An O atom (bonded to 1 In, 1 Ga and 2 Zn; 3.17 Å from the defect) at an O vacancy holding one H (charge -1; as H on metal; the missing O was bonded to 1 In, 1 Ga and 1 Zn; nearest metals Ga at 1.4 Å, In at 1.7 Å, Zn at 2.2 Å, Zn at 3.3 Å and In at 3.5 Å) in amorphous-phase InGaZnO4 was studied in DFT (r2SCAN) (remark: not checked against measurements; a learned potential made the glass; metals trap two of the electrons, and in HSE06 such forms are almost never as stable as charge +1; without the cell's charged background, about 0.2 eV higher per unit of positive charge; with the core hole its sign may differ), where its initial-state O 1s binding-energy shift (relative to its element's mean in the defect-free film) equals 0.08 eV and its initial-state O 1s binding-energy shift (relative to the same atom without the defect) equals -0.01 eV.